crystal, symmetry, functional, energy of mixing from Mg3Nd and Cd3Nd in the Fm-3m structure [meV/atom]
MgCd2Nd, #225, PBEsol+U, -70.00